First-principles data

crystal, symmetry, system, functional, remark, maximum zone-center phonon frequency (no LO-TO splitting) [cm^-1]
Pd₇Hg, Fm3̄m, -, GFN1-xTB (tight binding), without LO-TO splitting, 201
TaIr, Cmcm, -, HSE03, without LO-TO splitting, 186
GaAl₄N₂P₃, R3m, -, PET-OMat-S (machine-learned potential), without LO-TO splitting, 699
Ni5InCu4Bi2, Cm, -, MACE-MPA-0 (machine-learned potential), without LO-TO splitting, 195
ordered Zr₁.₅Ti₀.₅HfGe₂, Amm2, -, PET-MAD-S 1.6 (machine-learned potential), without LO-TO splitting, 251
La₄In₅O₁₃, Pbam, -, DFT-PBEsol, without LO-TO splitting, 539
Cd₃SeTe₂, I4̄m2, using the Hg₃SeTe₂ cell parameters, PET-MAD-S 1.6 (machine-learned potential), without LO-TO splitting, 161
ordered ZnSe₀.₆₂₅S₀.₁₂₅Te₀.₂₅, F222, -, PET-MAD-S 1.6 (machine-learned potential), without LO-TO splitting, 235